DFT results

Task: estimate the hybrid DFT (HSE06) result for the complex formed by a B-for-Si substitution and a vacancy on the Si sublattice in zinc-blende GeSi (an ordered alloy, charge 0, spin 1/2, about Cs symmetry, nucleus: B with 4 Ge at 2.07 to 2.18 Å, part of the defect, 6.01 Å from the atom with the most spin) (remark: in a test radical the isotropic part was over 25% off the all-electron value).
Answer: smallest-magnitude principal value of the ¹¹B hyperfine tensor 0.32 MHz, intermediate-magnitude principal value of the ¹¹B hyperfine tensor 0.47 MHz, principal ¹¹B hyperfine coupling constant with the largest absolute value 1.89 MHz and core spin-polarisation contribution to the ¹¹B Fermi contact term -0.59 MHz

Q: What does hybrid DFT (HSE06) give for the complex formed by a B-for-Si substitution and a P-for-Si substitution in low quartz (silicon dioxide) (charge +1, spin 1/2, about C1 symmetry, nucleus: B with 4 O at 1.39 to 1.51 Å, part of the defect, 1.47 Å from the atom with the most spin) (remark: in a test radical the isotropic part was over 25% off the all-electron value)?
A: The smallest-magnitude principal value of the ¹¹B hyperfine tensor is -16.1 MHz, the intermediate-magnitude principal value of the ¹¹B hyperfine tensor is -16.9 MHz, the principal ¹¹B hyperfine coupling constant with the largest absolute value is -23.9 MHz and the core spin-polarisation contribution to the ¹¹B Fermi contact term is 1.96 MHz.

Q: What does hybrid DFT (HSE06) give for a vacancy of B next to a vacancy of N in BN (F-43m) (charge -1, spin 1/2, about Cs symmetry, nucleus: B with 4 N at 1.48 to 1.60 Å, 3.04 Å from the atom with the most spin, mean of 2 alike) (remark: in a test radical the isotropic part was over 25% off the all-electron value)?
A: The smallest-magnitude principal value of the ¹¹B hyperfine tensor is -2.20 MHz, the intermediate-magnitude principal value of the ¹¹B hyperfine tensor is -3.83 MHz, the principal ¹¹B hyperfine coupling constant with the largest absolute value is -4.55 MHz and the core spin-polarisation contribution to the ¹¹B Fermi contact term is 0.37 MHz.